DFT results

| Compound | Space group | Functional | Remark | Enthalpy of mixing ΔH$_{mix}$ from the Pm$\bar{3}$m end members Ni$_3$Ge and Ni$_3$Ga [meV/atom] |
|---|---|---|---|---|
| nickel gallium germanide Ni$_9$Ga$_2$Ge | P$\bar{3}$m1, No. 164 | mBEEF | doubtful: it includes the strain energy of another functional's geometry | -2.265 |